crystal	space group	case	functional	remark	γ_surf [J m⁻²]
hexagonal IrCu (112̄0)	P6̄m2, No. 187	6.6 Å film	PBE	doubtful: it includes the strain energy of another functional's geometry	2.12
CaCd2As2	P-3m1	(11-20) surface, 6.7 Å film	PBE+D3	doubtful: it includes the strain energy of another functional's geometry	0.88
orthorhombic ZnSn₂O₅ (001)	Cmcm, No. 63	5.2 Å film	PBEsol+U	doubtful: it includes the strain energy of another functional's geometry	1.92
SrBiO2I	Cmcm	(100) surface, 11.7 Å film	MACE-MPA-0 (machine-learned potential)	-	0.81